DFT results

With PBEsol, we obtain for Pd4AsP3Br4 (P1) (remark: doubtful: it includes the strain energy of another functional's geometry) an energy relative to the composition-weighted average of PdPBr and PdAsBr in their P212121 forms of 2.337 meV/atom.